| formula | case | functional | remark | result |
|---|---|---|---|---|
| reaction Ru(chd)* → Ru(cyclo[CH2CHCHCHCHCH])* + H* on Al/Ru-terminated RuAl(110) | chd: 1,3-cyclohexadiene | harmonic transition-state theory on optB88-vdW//rev-vdW-DF2 | the same calculation in rev-vdW-DF2 missed its lab check on barriers; the barrier may be too low, as DFT didn't follow the whole path | log10 of the forward rate constant in s⁻¹ (200 °C) 8.8; log10 of the forward rate constant in s⁻¹ (300 °C) 9.5; log10 of the forward rate constant in s⁻¹ (400 °C) 10.1 |
| reaction Al(iPr-amd)(CH3)* → Al(iPr-amd)* + CH3* on Al/Cu-terminated η2-CuAl(001) (axes b < c < a) | iPr-amd: N,N'-diisopropylacetamidinate | harmonic transition-state theory on rev-vdW-DF2 | this method missed its lab check on barriers; the barrier may be far too high, as the path may not begin at the reactant's lowest pose | log10 of the forward rate constant in s⁻¹ (200 °C) 3.1; log10 of the forward rate constant in s⁻¹ (300 °C) 5.4; log10 of the forward rate constant in s⁻¹ (400 °C) 7.0; log10 of the backward rate constant in s⁻¹ (300 °C, per site at unit coverages) 8.7 |
| AlCl3F* → AlCl3* + F* on the Al-terminated D0₂₃ ZrAl3(110) surface | - | harmonic transition-state theory on r²SCAN+rVV10//rev-vdW-DF2 | the same calculation in rev-vdW-DF2 missed its lab check on barriers | log10 of the forward rate constant in s⁻¹ (200 °C) 10.8; log10 of the forward rate constant in s⁻¹ (300 °C) 11.2; log10 of the forward rate constant in s⁻¹ (400 °C) 11.4; log10 of the backward rate constant in s⁻¹ (300 °C, per site at unit coverages) 9.0 |
| elementary step H2O* → OH* + H* on Br-covered Mo(321) with 7.2 preadsorbed Br atoms per nm² | in-plane cell area 1.11 nm² | harmonic transition-state theory on r²SCAN+rVV10//rev-vdW-DF2 | the same calculation in rev-vdW-DF2 missed its lab check on clean surfaces' barriers | log10 of the forward rate constant in s⁻¹ (200 °C) 8.3; log10 of the forward rate constant in s⁻¹ (300 °C) 9.1; log10 of the forward rate constant in s⁻¹ (400 °C) 9.6; log10 of the backward rate constant in s⁻¹ (300 °C, per site at unit coverages) -3.1 |
| SiH2I2* → SiHI2* + H* elementary reaction on Si-terminated PtSi ((011) facet, axes b < a < c) with an Si precoverage of 15.8 per nm² | in-plane cell area 1.58 nm² | harmonic transition-state theory on rev-vdW-DF2 | this method missed its lab check on clean surfaces' barriers; the search may have missed a lower arrangement of the layer | log10 of the forward rate constant in s⁻¹ (200 °C) 8.3; log10 of the forward rate constant in s⁻¹ (300 °C) 9.0; log10 of the forward rate constant in s⁻¹ (400 °C) 9.6; log10 of the reaction probability per collision from the gas (300 °C) -2.6 |
| dissociation of adsorbed SiHCH3 to adsorbed SiCH3 and H on Sc/Si-terminated ScSi(010) (unit cell with c < a < b) | - | harmonic transition-state theory on RPBE//rev-vdW-DF2 | - | log10 of the forward rate constant in s⁻¹ (200 °C) 7.6; log10 of the forward rate constant in s⁻¹ (300 °C) 8.5; log10 of the forward rate constant in s⁻¹ (400 °C) 9.2; log10 of the backward rate constant in s⁻¹ (300 °C, per site at unit coverages) 7.3 |
| formation of CCHCHC* and CHC* from CCHCHCCHC* on rhodium (111) precovered with CO at an areal density of 4.0 × 10¹⁴ cm⁻² | in-plane cell area 1.01 nm² | harmonic transition-state theory on optB88-vdW//rev-vdW-DF2 | the same calculation in rev-vdW-DF2 missed its lab check on clean surfaces' barriers | log10 of the forward rate constant in s⁻¹ (200 °C) -0.7; log10 of the forward rate constant in s⁻¹ (300 °C) 1.9; log10 of the forward rate constant in s⁻¹ (400 °C) 3.7; log10 of the backward rate constant in s⁻¹ (300 °C, per site at unit coverages) 3.4 |
| the reaction Al(CH3)3* → Al(CH3)2* + CH3* on Al/Sc-terminated Al3Sc(111) precovered with 3.0 (Cp) per nm² | 2.03 nm² cell | harmonic transition-state theory on RPBE//rev-vdW-DF2 | the surface itself rearranges; may include a further rebuilding of the surface; the reactant is unbound in this method, so this means little | log10 of the forward rate constant in s⁻¹ (200 °C) -6.0; log10 of the forward rate constant in s⁻¹ (300 °C) -3.2; log10 of the forward rate constant in s⁻¹ (400 °C) -1.3 |
| the reaction AlClF2* → AlF2* + Cl* on Al-terminated Ni2Al3(10-11) | - | harmonic transition-state theory on RPBE//rev-vdW-DF2 | - | log10 of the forward rate constant in s⁻¹ (200 °C) 8.7; log10 of the forward rate constant in s⁻¹ (300 °C) 9.5; log10 of the forward rate constant in s⁻¹ (400 °C) 10.1; log10 of the backward rate constant in s⁻¹ (300 °C, per site at unit coverages) 10.0; log10 of the reaction probability per collision from the gas (300 °C) 0.0 |
| SiH3N(CH3)2(a) → SiH2N(CH3)2(a) + H(a) on Si-terminated t-MoSi2(112) predosed to a coverage of 8.1 Cl atoms/nm² | in-plane cell area 1.24 nm² | harmonic transition-state theory on optB88-vdW//rev-vdW-DF2 | the same calculation in rev-vdW-DF2 missed its lab check on clean surfaces' barriers; the surface itself rearranges; the layer has a lower arrangement that the search missed; the saddle has no imaginary mode on a rigid slab; may include a further rebuilding of the surface; may be too fast, as any rise to the separated fragments isn't counted | log10 of the forward rate constant in s⁻¹ (200 °C) -4.1; log10 of the forward rate constant in s⁻¹ (300 °C) -1.4; log10 of the forward rate constant in s⁻¹ (400 °C) 0.4 |
| the reaction CH3CHCH2* → CH2CHCH2* + H* on Al/Rh-terminated RhAl(110) precovered with 5.9 Al(CH3) per nm² | 1.01 nm² cell | harmonic transition-state theory on r²SCAN+rVV10//rev-vdW-DF2 | the same calculation in rev-vdW-DF2 missed its lab check on clean surfaces' barriers; the layer rearranges into a higher form than its reference, and a lower one may exist | log10 of the forward rate constant in s⁻¹ (200 °C) -14.7; log10 of the forward rate constant in s⁻¹ (300 °C) -10.3; log10 of the forward rate constant in s⁻¹ (400 °C) -7.2; log10 of the reaction probability per collision from the gas (300 °C, if the layer doesn't block it) -24.0 |
| reaction Ti(N(CH3)2)2Cl2* → Ti(CH3NCH2)(N(CH3)2)Cl2* + H* on Si-terminated C54-TiSi2(111) precovered with 13.9 H per nm² | in-plane cell area 1.36 nm² | harmonic transition-state theory on RPBE//rev-vdW-DF2 | the surface itself rearranges; may include a further rebuilding of the surface; may be too fast, as any rise to the separated fragments isn't counted; the reactant is unbound in this method, so this means little | log10 of the forward rate constant in s⁻¹ (200 °C) -2.6; log10 of the forward rate constant in s⁻¹ (300 °C) 0.1; log10 of the forward rate constant in s⁻¹ (400 °C) 2.0 |
| the reaction RuOF4* → RuF4* + O* on Ru(0001) precovered with 15.7 Zn per nm² | 1.02 nm² cell | harmonic transition-state theory on rev-vdW-DF2 | this method missed its lab check on clean surfaces' barriers; an adsorbed state may be short-lived; the barrier may be far too high, as the path may not begin at the reactant's lowest pose; may be too fast, as any rise to the separated fragments isn't counted | log10 of the forward rate constant in s⁻¹ (200 °C) 7.1; log10 of the forward rate constant in s⁻¹ (300 °C) 7.9; log10 of the forward rate constant in s⁻¹ (400 °C) 8.4 |
| the reaction NbI5* → NbI4* + I* on Si-terminated NbSi2(10-12) precovered with 13.7 Si per nm² | 1.53 nm² cell | harmonic transition-state theory on rev-vdW-DF2 | this method missed its lab check on clean surfaces' barriers; the surface itself rearranges; the layer has a lower arrangement that the search missed; the barrier may be too high, as the path starts above the reactants' lowest state; no saddle was found on the path; may be too fast, as any rise to the separated fragments isn't counted | log10 of the forward rate constant in s⁻¹ (200 °C) 10.4; log10 of the forward rate constant in s⁻¹ (300 °C) 11.1; log10 of the forward rate constant in s⁻¹ (400 °C) 11.6 |
| the reaction C2H6* → 2 CH3* on Al/Cu-terminated θ-CuAl2(101) | - | harmonic transition-state theory on r²SCAN+rVV10//rev-vdW-DF2 | the same calculation in rev-vdW-DF2 missed its lab check on barriers | log10 of the forward rate constant in s⁻¹ (200 °C) -10.3; log10 of the forward rate constant in s⁻¹ (300 °C) -6.3; log10 of the forward rate constant in s⁻¹ (400 °C) -3.4; log10 of the backward rate constant in s⁻¹ (300 °C, per site at unit coverages) -9.0; log10 of the reaction probability per collision from the gas (300 °C) -18.4 |
| reaction NiH(tmeda)Cl* + H* → Ni(tmeda)Cl* + H2* on Al-terminated NiAl(100) | tmeda: tetramethylethylenediamine | harmonic transition-state theory on optB88-vdW//rev-vdW-DF2 | the same calculation in rev-vdW-DF2 missed its lab check on barriers; the saddle has no imaginary mode on a rigid slab | log10 of the forward rate constant in s⁻¹ (200 °C, per site at unit coverages) -4.3; log10 of the forward rate constant in s⁻¹ (300 °C, per site at unit coverages) -1.2; log10 of the forward rate constant in s⁻¹ (400 °C, per site at unit coverages) 1.0; log10 of the backward rate constant in s⁻¹ (300 °C, per site at unit coverages) 4.9 |